Computed values

With RPBE, we obtain for an isolated Ir adatom at the A-type step (square microfacet) of Re(0001) (remark: the same calculation in r2SCAN+rVV10 missed its lab check on metal adatoms) an E<sub>ads</sub>(step foot) relative to the gas-phase atom (negative = exothermic) of -7.323 eV.

With PBEsol ΔSCF on HSE06 geometries, we obtain for an added O atom (bonded to 3 Ga at 1.90 to 1.92 Å; 1.2 Å into the GaN from the interface at the N face (000-1) of GaN) at an N dangling bond (backed by three Ga) with O in place of the N (charge 0; 1.2 Å into the GaN from the interface at the N face (000-1) of GaN) in a stack of Al<sub>2</sub>SiO<sub>5</sub>/GaN(0001) (remark: atoms' shifts narrowly missed their lab check; one small model of the interface; includes this model's interface dipole) a ΔBE(O 1s) vs. the interior mean of defect-free amorphous Al<sub>2</sub>SiO<sub>5</sub> of -0.45 eV, an O 1s binding energy shift due to initial-state effects, relative to the line averaged over the interior of the amorphous Al<sub>2</sub>SiO<sub>5</sub> before the defect is introduced of 0.83 eV and an O 1s binding energy shift arising from final-state effects, relative to the average line inside the amorphous Al<sub>2</sub>SiO<sub>5</sub> in the absence of the defect of -1.28 eV.

With r2SCAN+rVV10, we obtain for a 2-atom Sn cluster on W(110), with half a layer of O in threefold hollows (2×1) (lowest flat-lying form) a shortest Sn-Sn distance in the cluster of 2.97 Å, a distance to the nearest surface W atom of 2.83 Å, a cluster charge by Bader (QTAIM) partitioning of 0.53 e, a μ<sub>spin</sub>(cluster), Hirshfeld of 0.0 μ_B and an E<sub>adh</sub>, frozen free-cluster reference (positive = bound) of 4.79 eV.

With DFT-r2SCAN, we obtain for an O atom (bonded to 3 Ga; 3.68 Å from the defect) at interstitial H (charge -1; as a hydroxyl; nearest metals Ga at 2.3 Å, Ga at 2.4 Å, Ga at 2.6 Å, Ga at 2.7 Å and Zn at 3.1 Å) in amorphous Ga-Zn oxide (Ga:Zn = 5:1) (remark: such values missed their lab check; a learned potential made the glass; metals trap two of the electrons) a nuclear quadrupole coupling constant C_Q of ¹⁷O of 5.68 MHz and a η (EFG) of 0.38.

With DD-PBE0 on HSE06 geometries, we obtain for Os on Hf's site in monoclinic HfO2 (P21/c) (charge -1, spin 1/2, about C1 symmetry, nucleus: Os with 6 O at 2.01 to 2.21 Å, part of the defect and with the most spin) an atomic spin population (Voronoi partitioning) of 0.815 electrons.

With transition-state theory on HSE06-D3(BJ)//r2SCAN+rVV10, we obtain for the reaction I* + H* → HI(g) (recombinative desorption) at two bonded surface atoms (Ge-I and Sn-H) on H/Ge(110) surface, H-covered everywhere but the reaction site (cell cross-section 1.36 nm² parallel to the surface) (remark: r2SCAN+rVV10 missed its lab check on barriers; the products lie above the transition state) a base-10 logarithm of the barrier-crossing rate constant in s⁻¹ at 300 °C of -1.1, a base-10 logarithm of the barrier-crossing rate constant in s⁻¹ at 400 °C of 1.0 and a base-10 logarithm of the barrier-crossing rate constant in s⁻¹ at 500 °C of 2.5.

With DD-PBE0 on HSE06 geometries, we obtain for F on O's site next to Zr on Al's site in alpha-Al2O3 (R-3c) (charge +1, spin 1/2, about C1 symmetry, nucleus: Zr with 5 O at 1.99 to 2.16 Å and 1 F at 2.12 Å, part of the defect and with the most spin) (remark: not checked against measurements) a quadrupole interaction constant eQV_zz/h for zirconium-91 of -42.5 MHz.

With PBEsol ΔSCF on r2SCAN+rVV10 geometries, we obtain for a surface Ti atom (bonded to 5 O, and to N of the adsorbate; 1.5 Å below the adsorbate-free surface's top heavy atom; one of 2 alike) beside intact adsorbed Hf(NMe2)4 on hydroxylated anatase TiO<sub>2</sub> (001) facet with 4.7 singly coordinated OH groups per nm² (0.78 nm⁻² coverage) (remark: its lab check passed, but had no case like this; the real surface's full reconstruction is left out; its calibration, in a metal, may not carry over; at best metastable, as a reacted form is lower; less sure, as electrons probably drifted into a level that the hole pulls down; less sure for a transition metal in a compound) a binding energy E<sub>b</sub> of the titanium 2p3/2 level with respect to the vacuum level of the surface without adsorbates (calibrated to one measured line) of 462.72 eV.

Calculations on Cl on S's site next to N on S's site in 2H-MoS2 (P63/mmc) (2H polytype, at the measured lattice, charge 0) with DFT-r2SCAN (remark: such values missed their lab check, which had only other elements) yield a Mo 3d ΔBE (initial state, defective minus perfect crystal, 3-atom average at 1.8 Å from the defect center) of 0.27 eV, a S 2p ΔBE (initial state, defective minus perfect crystal, 5-atom average at 3.4 Å from the defect center) of 0.01 eV, a S 2p ΔBE (initial state, defective minus perfect crystal, 6-atom average at 3.7 Å from the defect center) of 0.01 eV and a Mo 3d ΔBE (initial state, defective minus perfect crystal, 5-atom average at 4.9 Å from the defect center) of -0.04 eV.

Calculations on an O atom (bonded to 2 Ga and 1 Zn; 2.70 Å from the defect) at an O vacancy (charge 0; the missing O was bonded to 2 Ga and 1 Zn; nearest metals Ga at 1.2 Å, Ga at 1.6 Å, Zn at 2.1 Å, Zn at 2.8 Å and Ga at 3.2 Å) in amorphous Ga-Zn oxide (Ga:Zn = 1:1) with HSE06 on r2SCAN geometries (remark: such values missed their lab check; a learned potential made the glass; the sign means little, as η is near 1) yield a nuclear quadrupole coupling constant C_Q of ¹⁷O of -4.43 MHz.

Calculations on an In atom (bonded to 5 O; to 6 O without the defect; 2.65 Å from the defect) at interstitial H (charge +1; as a hydroxyl; nearest metals Zn at 2.3 Å, Zn at 2.5 Å, In at 2.6 Å, In at 2.8 Å and In at 2.8 Å) in amorphous 3:1:1 indium-gallium-zinc oxide with LAK on r2SCAN geometries (remark: such values missed their lab check, which had only other elements; a learned potential made the glass; includes a lasting rearrangement of the glass; the sign means little, as η is near 1) yield a C_Q (e²qQ/h) of ¹¹⁵In of 198 MHz.

With r2SCAN ΔSCF on r2SCAN+rVV10 geometries, we obtain for a Si atom (bonded to 2 H and 2 N) of intact adsorbed SiH2(NHtBu)2 on bare Si(100) in the p(2×2) buckled-dimer reconstruction (0.42 nm⁻² coverage) (remark: not checked against measurements; at best metastable, as a reacted form is lower) a core-level Si 2p3/2 binding-energy shift (relative to Si bonded to 2 H and 2 N in gaseous SiH2(NHtBu)2) of 0.20 eV, an initial-state part of the Si 2p3/2 shift (relative to Si bonded to 2 H and 2 N in gaseous SiH2(NHtBu)2) of 2.03 eV and a final-state (screening) part of the Si 2p3/2 shift (relative to Si bonded to 2 H and 2 N in gaseous SiH2(NHtBu)2) of -1.83 eV.

Calculations on the recoil ejection of SiO from the surface of Si<sub>0.5</sub>Ge<sub>0.5</sub>(100)-(2 × 1) with singly H-capped dimer atoms and 3.3 × 10¹⁴ cm⁻² of added O (14.81 eV outward normal kick, whole SiO moiety with shared ligands, anchored by 3 Si-Ge and 1 O-Si bonds, Si 3.54 Å below the highest atom, 1.22 nm² cell, 0 K, 1 trajectory) with r2SCAN molecular dynamics yield a magnetisation integrated within the SiO group's atomic spheres at t = 6.86 fs of 0.00 μ_B, a magnetisation integrated within the SiO group's atomic spheres at t = 14.94 fs of 0.00 μ_B, a magnetisation integrated within the SiO group's atomic spheres at t = 23.72 fs of 0.15 μ_B, a magnetisation integrated within the SiO group's atomic spheres at t = 34.13 fs of 0.17 μ_B, a magnetisation integrated within the SiO group's atomic spheres at t = 46.13 fs of 0.08 μ_B and a magnetisation integrated within the SiO group's atomic spheres at t = 56.53 fs of 0.09 μ_B.

With G0W0 from r2SCAN + r2SCAN relaxation energies, we obtain for a B dopant on a P site in cubic ordered Ga<sub>0.75</sub>Al<sub>0.25</sub>P (P-43m) (alloy with ordered site occupancies) (remark: not converged with the cell's size; not checked against measurements) a (1-/2-) charge transition level above the VBM of 0.94 eV.

Calculations on diffusion of the Mg<sub>Y</sub>-V<sub>Y</sub> complex in C-type yttrium sesquioxide (path: the lowest for long-range travel, charge -4) with DFT-r2SCAN (remark: the pair may not be bound; a rival form or path lies close; not checked against measurements) yield a minimum eigenvalue of ΔP<sub>ij</sub> = P<sub>ij</sub>(saddle) − ⟨P<sub>ij</sub>(ground state)⟩, averaged over orientations, P being the elastic dipole tensor (positive for expansion) of -10.1 eV, a middle principal value of the elastic dipole difference between the transition state and the orientational average of the ground state, positive for expansion of -6.3 eV and a maximum eigenvalue of the elastic dipole difference P<sub>saddle</sub> − ⟨P<sub>gs</sub>⟩, with ⟨ ⟩ the average over orientations (positive = expansive) of 4.7 eV.

Calculations on an excess hydrogen atom in a-Ta<sub>4</sub>N (ensemble average over cells, strongest binding site half occupied when equilibrated with ideal H<sub>2</sub> gas) with DFT-r2SCAN (remark: not checked against measurements; a learned potential made the glass) yield a decadic logarithm of the 25 °C gas pressure in bars of -11.5, a decadic logarithm of the 100 °C gas pressure in bars of -7.8 and a decadic logarithm of the 400 °C gas pressure in bars of -1.2.